According to PBE, tetragonal SrHfO3 [P4/mbm] (-1.5% isotropic strain within the (110) plane) has a cell volume per atom of 14 Å^3/atom.